First-principles data

Compound; Space group; Case; experiment; Method; Remark; Result
tetragonal Sr2MgZn; P4/mmm; sheared by +2.25% between the [100] and [001] axes; -; HISS; -; wavenumber of the lowest-lying optical phonon at the Brillouin zone centre (negative if imaginary) 75.62 cm⁻¹
tetragonal Fe7CoN2; I4/mmm; -; -; r²SCAN; without LO-TO splitting; highest Γ-point phonon frequency 761 cm⁻¹
tetragonal Sc3Ru2Au; P4/mmm; -; -; PBEsol; -; calculated band gap 0.00 eV
TiN; -; -1.2% biaxial strain parallel to (111); "unstrained TiN (face-centred cubic, Fm-3m): resistivity 25 μΩ cm (298 K); unstrained TiN (fcc, Fm-3m): resistivity 21.7 μΩ cm (293 K)"; r²SCAN; -; "ab-plane electron-phonon resistivity at 300 K 15.02 μΩ cm; phonon-limited resistivity along the c axis at 300 K 15.70 μΩ cm; e-ph coupling constant 0.723; electronic MFP λe (T = 300 K) 4.060 nm"
trigonal In3Al3P2Sb4; P3m1; at a pressure of 3 GPa; -; HSE06; -; calculated band gap 0.29 eV
tetragonal Hf3ZrH8; I4/mmm; -; -; OFR2; -; "electronic density of states near the Fermi level (within about 0.4 eV) 0.195 states/eV per atom; ZrH2–HfH2 mixing energy (I4/mmm endmembers as reference) -1.315 meV/atom"
tetragonal ZrTa; P4/nmm; lattice parameters set to ZrMo values; -; SOGGA; -; "electronic density of states near the Fermi level (within about 0.2 eV) 1.249 states/eV per atom; ⟨vF⟩ 4.404 10⁵ m/s"
trigonal SrSc2TiO6; P-3m1; -; -; r²SCAN; -; electron band mass 2.20 m_0